{"compound": "CuAlSnS4", "space_group": "Imma", "method": "r²SCAN+rVV10", "calculated band gap [eV]": 0.87}
{"compound": "FeNi₁₅Zn₄", "space_group": "P4/mmm", "method": "r2SCAN", "calculated band gap [eV]": 0.00}
{"compound": "Sr₂SbBr", "space_group": "R3̄m", "method": "r²SCAN+rVV10", "calculated band gap [eV]": 1.32}
{"compound": "Tm₂TeO₆", "space_group": "P4₂/mnm", "method": "HSE06", "remark": "4f levels left out", "calculated band gap [eV]": 4.69}